Calculated properties

Q: What does HSE06-D3(BJ)//r2SCAN+rVV10 with a ωB97M-V cluster correction give for the reaction O-H* + B(NMe2)3 → O-B(NMe2)2* + HNMe2 (first ligand exchange) on α-cristobalite SiO2(101) with a single-silanol density of 4.9 nm⁻² (1.63 nm² surface cell) (remark: not checked against measurements)?
A: The energy of adsorption of the unreacted species (exothermic taken as negative) is -0.81 eV, the ΔE_rxn (separated reactants → separated products) is -0.55 eV, the ΔE (separated reactants → adsorbed products, before desorption) is -0.77 eV and the E_des of the gas-phase product is 0.22 eV.

Task: estimate the rev-vdW-DF2//r2SCAN+rVV10 result for the reaction SnCl2(g) → SnCl2* (addition to dangling bonds; the Sn atom bridges the two sites) at the two atoms of one dimer (bare Ge and bare Ge) on clean Ge(001)-2×1 (2.56 nm² cell) (remark: not checked against measurements; one of the step's bonds has already formed).
Answer: precursor-state adsorption energy before reaction (negative = bound) -0.83 eV

Task: estimate the HSE06-D3(BJ)//r2SCAN+rVV10 with a CCSD(T) cluster correction result for the etch step (*Si)2(*SiCl)GeCl + Cl(g) → (*Si)(*SiCl)GeCl2 + *Si• (Cl• breaking the Ge-Si back bond, from the Ge side; Ge in place of the reacting Si atom) on Si(100)-(2×1), with one Cl on each dimer atom (1.18 nm² cell) (remark: not checked against measurements; without the halogen atom's spin-orbit coupling).
Answer: adsorption energy of the unreacted molecule (negative = exothermic) -0.06 eV and reaction energy relative to the separated reactants -0.82 eV

Task: estimate the RPBE//r2SCAN+rVV10 result for the reaction N-H* + TiF4 → N-TiF3* + HF (first ligand exchange) on β-Si3N4(0001) (NH2: 6.0/nm², NH: 6.0/nm²) (1.50 nm² surface cell) (remark: not checked against measurements).
Answer: energy of adsorption of the unreacted species (exothermic taken as negative) -0.14 eV, ΔE_rxn (separated reactants → separated products) 0.85 eV, final-state energy with the by-product desorbed, referenced to the isolated reactants (best site found) 1.29 eV, ΔE (separated reactants → adsorbed products, before desorption) 1.00 eV and E_des of the gas-phase product -0.15 eV

Q: What does RPBE//r2SCAN+rVV10 give for the ligand transfer F* + Ga(NMe2)3 → NMe2* + GaF(NMe2)2, which hands NMe2 to a top Ga atom (originally bonded to 3 F and 2 O) on fluorinated β-Ga2O3(010) with 11.6 F/nm² (surface unit cell of 1.37 nm²) (remark: not checked against measurements; the surface is metastable, as it has a lower form)?
A: The adsorption energy of the unreacted molecule (negative = exothermic) is -1.18 eV, the ΔE_rxn (separated reactants → separated products) is -0.89 eV, the reaction energy before product desorption, relative to the separated reactants is -1.06 eV and the desorption energy of the volatile product is 0.17 eV.

Q: What does HSE06-D3(BJ)//r2SCAN+rVV10 give for the reaction O-H* + Sb(OEt)3 → O-Sb(OEt)2* + EtOH (first ligand exchange) on monoclinic HfO2(-111) ALD starting surface with 2.3 terminal hydroxyls and 2.3 bridging hydroxyls (OH) per nm² (surface cell area 1.31 nm²) (remark: not checked against measurements; other bonds change too)?
A: The precursor-state adsorption energy before reaction (negative = bound) is -2.61 eV, the ΔE_rxn from the separated reactants to the separated products is -1.34 eV, the reaction energy ΔE, separated reactants → adsorbed products (before desorption) is -2.40 eV and the desorption energy of the gas-phase product is 1.05 eV.

Q: What does rev-vdW-DF2//r2SCAN+rVV10 give for the etch step Cl2(g) → Cl (on a further Si) + Cl (on the site's neighbour Si), with the surface's Si-Si parted, and Si-H formed (the first reaction of Cl2 near the Si-Si back bond of (*GeH)(*Si)2SiH) on Si0.5Ge0.5(100)-(2×1), with one H on each dimer atom (near the site: one Si that starts bonded to Si at 2.35, Ge at 2.38, Ge at 2.40 and Ge at 2.41 Å, 1.22 nm² cell) (remark: not checked against measurements; one random arrangement of the alloy)?
A: The adsorption energy of the pre-reaction complex (negative if exothermic) is -0.35 eV and the product energy relative to the separated reactants is -1.80 eV.

Q: What does r2SCAN+rVV10 give for the reaction O-AlMe(OiPr)* + H2O2 → O-Al(OMe)(OiPr)* + H2O (oxidant's insertion; following O-H* + AlMe2(OiPr) → O-AlMe(OiPr)* + CH4; the grafted Al is bonded to one O and one OH of the surface) on OH-terminated α-Al2O3(0001) with a bridging-OH coverage of 15.3 per nm² (surface cell area 1.37 nm²) (remark: not checked against measurements)?
A: The precursor-state adsorption energy before reaction (negative = bound) is -1.02 eV, the ΔE_rxn from the separated reactants to the separated products is -3.98 eV, the reaction energy ΔE, separated reactants → adsorbed products (before desorption) is -4.72 eV and the desorption energy of the gas-phase product is 0.74 eV.

Q: What does HSE06-D3(BJ)//r2SCAN+rVV10 give for the reaction PH2C(CH3)3(g) → PHC(CH3)3* + H* (dissociative adsorption) at the two atoms of one dimer (bare As and bare As) on clean InAs(001)-β2(2×4) (first-layer dimer, supercell area 2.96 nm²) (remark: not checked against measurements; the adsorbed state is at another site)?
A: The precursor-state adsorption energy before reaction (negative = bound) is -1.37 eV.

Task: estimate the RPBE//r2SCAN+rVV10 result for the reaction CBr4(g) → CBr3* + Br* (dissociative adsorption; CBr3 goes to the N atom and Br to the Al atom) at two bonded surface atoms (bare Al and bare N) on bare (11-20) face of AlN (1.07 nm² surface cell) (remark: not checked against measurements).
Answer: energy of adsorption of the unreacted species (exothermic taken as negative) 0.08 eV and reaction energy ΔE (separated reactants → product) -1.75 eV

Q: What does ωB97M-V//r2SCAN+rVV10 give for the ligand transfer F* + Al(CH3)3 → CH3* + AlF(CH3)2, which hands CH3 to a top Sc atom (originally bonded to 5 F; already with 1 CH3 in place of as many F) on ScF3(100) at its fivefold site (surface unit cell of 1.62 nm²) (remark: not checked against measurements)?
A: The adsorption energy of the unreacted molecule (negative = exothermic) is -1.88 eV, the ΔE_rxn (separated reactants → separated products) is 1.42 eV, the reaction energy before product desorption, relative to the separated reactants is -0.76 eV and the desorption energy of the volatile product is 2.18 eV.

Task: estimate the HSE06-D3(BJ)//r2SCAN+rVV10 result for the ligand transfer F* + AlCl3 → Cl* + AlFCl2, which hands Cl to a top Al atom (originally bonded to 4 F and 2 O) on AlOF in the amorphous phase (surface unit cell of 1.39 nm²) (remark: not checked against measurements; one site of one small amorphous model; the starting site has a lower form).
Answer: adsorption energy of the unreacted molecule (negative = exothermic) -1.80 eV, ΔE_rxn (separated reactants → separated products) 0.04 eV, reaction energy before product desorption, relative to the separated reactants -1.65 eV and desorption energy of the volatile product 1.69 eV